Simulation summary

We ran HISS on a Li_Zn center in InGaZnO4 [#10] (ordered cation arrangement, net magnetization 1 μB (q = 0), 0 μB (q = -1)) (remark: such values missed their lab check) and found that its ħΩ (charge 0, 0/-1 configuration coordinate) is 27 meV, its Franck–Condon energy E_FC in final charge state -1, from the ground-state geometry of initial charge state 0 is 1.56 eV, its S (q = -1, from the q = 0 geometry) is 46, its ħΩ (charge -1, 0/-1 configuration coordinate) is 31 meV and its PL FWHM (0 K, electron capture, initial charge 0) is 0.48 eV.
When an In atom (bonded to 6 O; to 5 O without the defect; 3.40 Å from the defect) at interstitial H (charge -1; as H on metal; nearest metals In at 1.8 Å, Ga at 2.0 Å, Ga at 2.6 Å, Zn at 2.8 Å and In at 3.4 Å) in amorphous In-Ga-Zn oxide (In:Ga:Zn = 5:1:3) is calculated with HSE06 on r2SCAN geometries (remark: such values missed their lab check, which had only other elements; a learned potential made the glass; usually not the lowest form at this charge), the quadrupole coupling constant C_Q of ¹¹⁵In is 263 MHz.